Calculated properties

* dissociation of adsorbed SiH₂Br into adsorbed SiHBr and H on Mo(321): optB88-vdW//rev-vdW-DF2 (remark: not checked against measurements) reaction energy at infinite separation of the adsorbed species -0.71 eV
* surface reaction between WCl₅* and AlH₃* giving AlH₃Cl* and WCl₄* on tungsten (110): optB88-vdW//rev-vdW-DF2 (remark: this method puts whole depositions too far uphill) reaction energy at infinite separation of the adsorbed species -0.86 eV
* reaction CH₃C(CH)OH* + O* → CH₃C(C)OH* + OH* on the Ru(0001) surface: r2SCAN+rVV10//rev-vdW-DF2 (remark: not checked against measurements) reaction energy at infinite separation of the adsorbed species 0.37 eV
* *Al(CH₃CH(CH₂)CH₃)3Br → *Al(CH₃CH(CH₂)CH₃)2Br + *CH₃CH(CH₂)CH₃ on Al₃Sc(111) (Al/Sc termination): optB88-vdW//rev-vdW-DF2 (remark: this method puts whole depositions too far uphill) reaction energy at infinite separation of the adsorbed species -0.50 eV